First-principles data

Crystal	Case	Theory	Remark	Electron-impact total ionization cross section (TICS) at 8 eV [Å²]	Electron-impact total ionization cross section (TICS) at 10 eV [Å²]	Electron-impact total ionization cross section (TICS) at 12 eV [Å²]	Electron-impact total ionization cross section (TICS) at 15 eV [Å²]	Electron-impact total ionization cross section (TICS) at 20 eV [Å²]	Electron-impact total ionization cross section (TICS) at 30 eV [Å²]
gaseous Cr(C6H6)(CO)3	name: (benzene)tricarbonylchromium	binary-encounter-Bethe (BEB) theory on Hartree-Fock orbitals with an ωB97M-V threshold	not checked against measurements; its ionization threshold is unsure	0.248	0.855	1.63	3.11	6.89	14.1